First-principles data

HSE06-D3(BJ)//r2SCAN+rVV10 with a ωB97M-V cluster correction run on SiO2 (amorphous, OH coverage 4.1 nm⁻²), reaction (O)2Si(OEt)2* + H2O → (O)2Si(OH)(OEt)* + EtOH (co-reactant's ligand exchange; following O-H* + Si(OEt)4 → O-Si(OEt)3* + EtOH and then O-H* + O-Si(OEt)3* → (O)2Si(OEt)2* + EtOH; the grafted Si is bonded to two O of the surface), 1.45 nm² cell (remark: not checked against measurements; one patch of a glass that a learned potential made) finished: binding energy of the reactant to the surface (negative if bound) = -0.47 eV, reaction energy with reactants and products at infinite separation = 0.28 eV, reaction energy from isolated reactants to adsorbed products (before desorption) = -0.41 eV, energy cost of releasing the product molecule from the surface into the gas phase = 0.69 eV